InGaPSb in P3m1 / QSGW / calculated energy band gap 0.82 eV
Sc3Co4Hg in R-3m, on the lattice of Sc3Co4Zn / r²SCAN / calculated energy band gap 0.00 eV
Pt3Ir2PdNi6 in Pmm2 / r²SCAN / calculated energy band gap 0.00 eV
CuNCO in Pm / r2SCAN50 / calculated energy band gap 5.31 eV
Na2ScBiSe2S2 in P2/m / GGA-PBEsol / calculated energy band gap 1.51 eV
Fr2Sb3 in Fmmm, in the Fr2Bi3 lattice / HSE / calculated energy band gap 0.23 eV
NaClF in I4/mmm / HSE / calculated energy band gap 3.64 eV
Al5NPAs3 in Imm2 / GGA-PBEsol / calculated energy band gap 0.97 eV
BaIrAlO6 in P312 / LAK / calculated energy band gap 0.00 eV
PdNb2Se6 in C2/m / optPBE-vdW / calculated energy band gap 0.00 eV
NaCrHfTe4 in Cm / AM05 (remark: doubtful: the gap is so narrow that the bands may be crossed or inverted) / calculated energy band gap 0.07 eV
LiZn2AlSe4 in I-4 / LDA / calculated energy band gap 1.97 eV
CdH12TeO9 in R3, under 4.5 GPa / LDA / calculated energy band gap 4.35 eV
Cr2S3Se in P3m1, +1% biaxial strain in the (0001) plane / LDA (remark: doubtful: the gap is so narrow that the bands may be crossed or inverted) / calculated energy band gap 0.06 eV
ZnPbTi4N2 in P-6m2, +1.6% (0001) biaxial strain, out-of-plane dimension fixed / r2SCAN-L / calculated energy band gap 0.00 eV
BaIr in Cmcm / HSE / calculated energy band gap 0.00 eV